Compound	Symmetry	Case	observed	Method	Remark	E_surf [J/m²]
BaLa₂NiO₅	Immm	(010) surface plane, outermost layer 2 O, subsurface BaLa₂NiO	-	r²SCAN+U	-	0.70
Nb₂PdSe₆	C2/m	(101̄) surface plane, outermost layer Se, subsurface Se and Nb	-	r²SCAN+rVV10	-	0.36
AgCd₂GaS₄	I4̄2m	(001) surface plane, outermost layer half a layer of Cd, subsurface 2 S	-	DFT (r2SCAN)	-	0.57
Ba5Bi3	P63/mcm	(10-11) surface, ending in half a plane of Ba over Bi, Ba, BaBi, Ba, Bi, 2 Ba and Bi	-	r²SCAN+rVV10	-	0.60
SrCr₂(P₂O₇)₂	P1̄	(001) surface plane, outermost layer half a layer of SrCr, subsurface O	-	r²SCAN+U	-	1.33
GaAl₇O₁₂	R3̄	(011̄2) surface plane, outermost layer half a layer of O, subsurface 4 O and 4 Al	-	DFT (r2SCAN)	-	2.25
marcasite-type RuSb2	Pnnm	(001) surface, ending in half a plane of RuSb2 over RuSb2	-	DFT (r2SCAN)	-	1.28
Ba₂IrO₄	I4₁/acd	(103) surface plane, outermost layer BaO₂, subsurface Ir	-	DFT (r2SCAN)	-	0.86
CuIn₂PS₂	I4̄m2	(001) surface plane, outermost layer half a layer of Cu, subsurface S	-	DFT (r2SCAN)	-	0.29
K2IrF6	P-3m1	(0001) surface, ending in K over 3 F	-	DFT (r2SCAN)	-	0.18
Ce₃Tl₅	Cmcm	(111) surface plane, outermost layer Tl, subsurface Tl and Ce	-	DFT (r2SCAN)	-	0.80
Ni₃B	Pnma	(010) surface plane, outermost layer Ni, subsurface NiB	-	DFT (r2SCAN)	-	2.66
Ba₂TiSe₄	P2₁/m	(010) surface plane, outermost layer Se, subsurface Ba₂TiSe₂	-	r²SCAN+rVV10	-	0.42
SmCo₂In	Pmma	(100) surface plane, outermost layer half a layer of Co, subsurface SmCoIn	-	DFT (r2SCAN)	-	1.38
Ba₃Ga₄Si₂	C2/m	(001) surface plane, outermost layer Ga, subsurface Ba and Si	-	DFT (r2SCAN)	-	0.64
ScTi₂	Cmcm	(001) surface plane, outermost layer ScTi₂, subsurface ScTi₂	-	DFT (r2SCAN)	-	1.69
InAlP₂	I4̄2d	(101) surface plane, outermost layer half a layer of P, subsurface In	-	DFT (r2SCAN)	-	1.10
Rb₂O₂	Immm	(101) surface plane, outermost layer Rb, subsurface 2 O	-	DFT (r2SCAN)	The ionisation energy lies outside the usual range, so it may be wrong	0.31
2H-AgInO₂	-	(101̄0) surface plane, outermost layer AgO₂, subsurface 2 In	-	DFT (r2SCAN)	-	0.83
ZnMnO3	R-3	(0001) surface, ending in Zn over 3 O	-	r²SCAN+U	-	0.65
Ba₅In₂Al₂IrO₁₃Cl	P6₃/mmc	(101̄0) surface plane, outermost layer Ba₄Al₂O₃Cl, subsurface 2 O	-	DFT (r2SCAN)	-	0.95
BiAs₃S₆	P2₁/m	(102̄) surface plane, outermost layer Bi, subsurface S	-	r²SCAN+rVV10	-	0.25
NaGaH₄	Cmcm	(100) surface plane, outermost layer H, subsurface NaGaH₂	-	DFT (r2SCAN)	-	0.11
MgHg4S5	P3m1	(11-20) surface, ending in MgHg4S5 over MgHg4S5	-	r²SCAN+rVV10	-	0.37
Bi2TiO5	Cmc21	(110) surface, ending in Bi over O	-	DFT (r2SCAN)	-	0.68
zinc-blende ZnTe	-	(110) surface plane, outermost layer ZnTe, subsurface ZnTe	surface energy 0.56 J/m² ((110) face, fracture energy, fracture experiments)	r²SCAN+rVV10	-	0.44
Cu₂CdGeSe₃S	Cm	(010) surface plane, outermost layer CuSe, subsurface CdGeSeS	-	DFT (r2SCAN)	-	0.54
Y₃Ru	Pnma	(001) surface plane, outermost layer 2 Y, subsurface Y	-	DFT (r2SCAN)	-	1.30
C₅H₆O₆U	P2₁/c	(011) surface plane, outermost layer half a layer of O, subsurface H	-	r²SCAN+rVV10	-	0.53
Sc₃N₂	P3̄m1	(0001) surface plane, outermost layer Sc, subsurface N	-	DFT (r2SCAN)	-	1.60
Cs₂S₂O₆	P6₃mc	(101̄0) surface plane, outermost layer half a layer of Cs, subsurface O	-	DFT (r2SCAN)	-	0.20
TaNbB	Cmcm	(001) surface plane, outermost layer TaNbB, subsurface TaNbB	-	DFT (r2SCAN)	-	3.10